## titanium tin sulfide TiSnS4 [I-4]
evGW0@PBEsol results
theoretical minimum direct band gap: 2.991 eV

## rhombohedral Al4C3 [R-3m], (11-20) in-plane biaxial strain of +1.5%
PBEsol on HSE06 bands + SOC results
isotropic average of the electron mobility at T = 300 K: 235.0 cm²/Vs
average in-plane electron mobility at 300 K (strain plane): 229.6 cm²/Vs
mobility of electrons along the normal to the strained plane at T = 300 K: 245.7 cm²/Vs
directionally averaged hole mobility at 300 K: 56.70 cm²/Vs
average hole mobility in the strained plane at 300 K: 15.75 cm²/Vs
300 K hole mobility in the direction normal to the strained plane: 138.6 cm²/Vs